1. Mg<sub>4</sub>Pd<sub>2</sub>Ag<sub>3</sub> (P-3m1): r²SCAN formation enthalpy -0.38 eV/atom
2. PbHgSSe (P3m1): vdW-DF-cx (remark: doubtful: it includes the strain energy of another functional's geometry) formation enthalpy -0.34 eV/atom
3. pyrochlore In<sub>2</sub>Ir<sub>2</sub>O<sub>7</sub>: HSE06 formation enthalpy -1.07 eV/atom
4. YAl<sub>5</sub>N<sub>6</sub> (P2/m): PBEsol formation enthalpy -1.31 eV/atom
5. Y<sub>2</sub>NiZn (Fm-3m): r²SCAN formation enthalpy -0.35 eV/atom
6. MgVO3 (Cmcm): r2SCAN+rVV10 (remark: doubtful: it includes the strain energy of another functional's geometry) formation enthalpy -2.84 eV/atom
7. SnGeSTe (Pm): r2SCAN+rVV10 formation enthalpy -0.26 eV/atom
8. Nb<sub>2</sub>Ir<sub>2</sub>In (P4/mbm): r2SCAN+D3(BJ)+SOC (remark: doubtful: it includes the strain energy of another functional's geometry) formation enthalpy -0.47 eV/atom
9. Mg<sub>6</sub>AuZn (I4/mmm): PBEsol formation enthalpy -0.17 eV/atom
10. TiRhCoSn (F-43m): LDA (remark: not the ground state; doubtful: it includes the strain energy of another functional's geometry) formation enthalpy -0.51 eV/atom
11. HfZr<sub>7</sub>C<sub>4</sub>N (R3m): r²SCAN formation enthalpy -1.04 eV/atom
12. Ru<sub>5</sub>PtAg<sub>4</sub>Cu<sub>4</sub> (P-1): HSE06 formation enthalpy 0.26 eV/atom
13. SrCaCu4O6 (Pmm2): PBEsol formation enthalpy -1.42 eV/atom
14. NbO<sub>2</sub> (P-1): vdW-DF2 (remark: doubtful: it includes the strain energy of another functional's geometry) formation enthalpy -2.83 eV/atom [experimental value: NbO2 (I41/a): formation enthalpy = -796.2 kJ/mol, or -2.751 eV/atom (298 K)]
15. MgGa<sub>2</sub>Te<sub>4</sub> (R-3m): rVV10 formation enthalpy -0.43 eV/atom
16. layered perovskite Sr2RuO4 (I4/mmm): LDA formation enthalpy -2.48 eV/atom
17. Hf2Cu2GeSiBiSb (I212121): LDA (remark: doubtful: it includes the strain energy of another functional's geometry) formation enthalpy -0.19 eV/atom
18. Zr3SOSe3Te (Cm): MACE-MPA-0 (machine-learned potential) (remark: doubtful: it includes the strain energy of another functional's geometry) formation enthalpy -1.59 eV/atom
19. Ba<sub>4</sub>Ta<sub>2</sub>O<sub>9</sub> (P6<sub>3</sub>/m): optB86b-vdW (remark: doubtful: it includes the strain energy of another functional's geometry) formation enthalpy -3.21 eV/atom
20. ZrMnCu<sub>4</sub> (F-43m): PBEsol formation enthalpy -0.03 eV/atom
21. SrRuP<sub>2</sub>O<sub>8</sub> (C2/m): LDA formation enthalpy -2.48 eV/atom
22. TiTa<sub>2</sub>V<sub>3</sub>C<sub>3</sub> (P3m1): PBEsol formation enthalpy -0.55 eV/atom
23. V<sub>11</sub>Pt (Immm): HSE06 (remark: doubtful: it includes the strain energy of another functional's geometry) formation enthalpy -0.22 eV/atom
24. Mg<sub>2</sub>ZnO<sub>3</sub> (P2/m): HSE06 formation enthalpy -2.38 eV/atom
25. Sc<sub>2</sub>Pd<sub>2</sub>Sn (P4/mbm): PBEsol formation enthalpy -0.91 eV/atom
26. Hf<sub>8</sub>Ni<sub>4</sub>As<sub>3</sub>P (Cm): HSE06 formation enthalpy -0.92 eV/atom
27. CaZnO2 (P3121): PBEsol formation enthalpy -2.18 eV/atom
28. NbPt<sub>3</sub>Al<sub>2</sub> (P4/mmm): MACE-MPA-0 (machine-learned potential) formation enthalpy -0.87 eV/atom
29. BaPbCu<sub>4</sub>O<sub>4</sub> (I-4m2): HSE06 formation enthalpy -1.05 eV/atom
30. Ru<sub>3</sub>CoNiAl<sub>5</sub> (P4mm): MACE-MPA-0 (machine-learned potential) formation enthalpy -0.66 eV/atom
31. Ba<sub>2</sub>SrSnO (P4/mmm): PBEsol formation enthalpy -1.47 eV/atom
32. Li<sub>4</sub>Al<sub>2</sub>GaBSe<sub>8</sub> (C2): r²SCAN formation enthalpy -1.05 eV/atom